Simulation summary

When CrB-type YSi (+2.25% shear strain between [001] and [010]) is calculated with rMGGAC, the DOS within ~0.2 eV of EF is 0.445 states/eV per atom and the mean Fermi speed is 4.959 10⁵ m/s. We ran HSE12 on ScCrW4 [Cm] (at 3 GPa) and found that its DOS within ~0.2 eV of EF is 0.490 states/eV per atom. We ran DFT-r2SCAN on CoNi2Cu2 [Imm2] and found that its DOS within ~0.2 eV of EF is 0.681 states/eV per atom, its near-EF spin polarization is -52.75 % and its maximum local spin moment is 1.958 μB. When NbRh8 [I4/mmm] is calculated with OFR2, the DOS within ~0.2 eV of EF is 1.106 states/eV per atom. When Y2RuPt3Si4 [P-4m2] is calculated with vdW-DF-C09, the DOS within ~0.2 eV of EF is 0.322 states/eV per atom. When NaInAs [C2/m] (+1% biaxial strain in the (001) plane) is calculated with BLYP, the DOS within ~0.2 eV of EF is 0.087 states/eV per atom. When Pt2Ge3Se5 [R-3m] is calculated with DFT-HSE06 (remark: doubtful), the DOS within ~0.2 eV of EF is 0.360 states/eV per atom. When PdAu2CuIn2 [P3m1] is calculated with vdW-DF2, the DOS within ~0.2 eV of EF is 0.254 states/eV per atom. We ran DFT-PBEsol on Mo2In2C [P6_3/mmc] (-1% biaxial strain in the (0001) plane) and found that its DOS within ~0.2 eV of EF is 0.447 states/eV per atom, its strain energy per atom is 3.086 meV atom⁻¹ and its average in-plane normal stress (+ tensile, − compressive) is -2.943 GPa. When CrTaNbN3 [P3m1] is calculated with DFT (LDA), the DOS within ~0.2 eV of EF is 0.399 states/eV per atom, the near-EF spin polarization is -16.75 % and the maximum local spin moment is 2.066 μB. When BaTaP2 [R-3m] is calculated with WC, the DOS within ~0.2 eV of EF is 0.597 states/eV per atom and the mean Fermi speed is 4.023 10⁵ m/s. When InSb [P6_3/mmc] is calculated with DFT-HSE06, the DOS within ~0.2 eV of EF is 0.422 states/eV per atom and the mean Fermi speed is 9.841 10⁵ m/s. When Cs4TlAs3 [Pmm2] is calculated with SG4, the DOS within ~0.2 eV of EF is 0.390 states/eV per atom. When LaCuP [P6_3/mmc] is calculated with DFT-PBEsol, the DOS within ~0.2 eV of EF is 0.780 states/eV per atom, the isotropic shear modulus μ (Hill approximation) is 68.13 GPa, the isotropic Young's modulus in the Voigt–Reuss–Hill (VRH) scheme is 168.6 GPa, the c11 is 213.1 GPa, the c12 is 67.58 GPa and the c13 is 63.05 GPa. We ran vdW-DF-cx on V3B2 [P4/mbm] (+0.8% biaxial strain in the (001) plane) and found that its DOS within ~0.2 eV of EF is 0.391 states/eV per atom. We ran OFR2 on V2MoS4Se2 [P3m1] and found that its DOS within ~0.2 eV of EF is 0.284 states/eV per atom, its near-EF spin polarization is -47.25 % and its maximum local spin moment is 0.911 μB. We ran DFT (LDA) on Sc6PtS2 [P-62m] and found that its DOS within ~0.2 eV of EF is 1.209 states/eV per atom. We ran DFT-HSE06 on Al2TaC2 [C2/c] and found that its DOS within ~0.2 eV of EF is 0.199 states/eV per atom, its isotropic shear modulus μ (Hill approximation) is 84.14 GPa, its isotropic Young's modulus in the Voigt–Reuss–Hill (VRH) scheme is 218.6 GPa, its ν_VRH is 0.299, its polycrystalline longitudinal sound velocity is 6.317 km s⁻¹ and its polycrystalline transverse sound velocity is 3.385 km s⁻¹. We ran LDA (VWN) on Fe2CoNi [P4/mmm] (-1.5% biaxial strain in the (110) plane) and found that its DOS within ~0.2 eV of EF is 1.179 states/eV per atom, its mean Fermi speed is 2.368 10⁵ m/s, its near-EF spin polarization is -72.71 % and its maximum local spin moment is 2.584 μB. We ran DFT-PBEsol on CdCu2O3 [Cmmm] and found that its DOS within ~0.2 eV of EF is 0.314 states/eV per atom. When Ag5PdSn2 [R3m] is calculated with DFT-r2SCAN, the DOS within ~0.2 eV of EF is 0.278 states/eV per atom. When Hf2ZrN2 [R3m] (at 10 GPa) is calculated with HSE12, the DOS within ~0.2 eV of EF is 0.189 states/eV per atom. We ran DFT-r2SCAN on Co2Al3 [I4/mmm] (at 4.5 GPa) and found that its DOS within ~0.2 eV of EF is 0.263 states/eV per atom, its near-EF spin polarization is 58.42 % and its maximum local spin moment is 0.718 μB. We ran DFT (LDA) on Co2NiPd3 [P3m1] (on the lattice of Co2NiCu3) and found that its DOS within ~0.2 eV of EF is 0.998 states/eV per atom, its near-EF spin polarization is -57.21 % and its maximum local spin moment is 1.763 μB.